{"compound": "TiCrC2", "space_group": "Fd-3m", "method": "SevenNet-0 (machine-learned potential)", "volume [Å³/atom]": 9.2}
{"compound": "LaYO3", "space_group": "R3c", "method": "PBEsol", "volume [Å³/atom]": 15.4}
{"compound": "Fe5Co4Pd", "space_group": "P4/mmm", "system": "+1% biaxial strain in the (001) plane", "method": "EAM (force field)", "remark": "doubtful: it relaxed to a cell whose proportions differ from the given one's by over 8%", "volume [Å³/atom]": 11.7}
{"compound": "In4Ga2P3As3", "space_group": "Cm", "system": "-0.5% biaxial strain in the (001) plane", "method": "PBE", "volume [Å³/atom]": 26.0}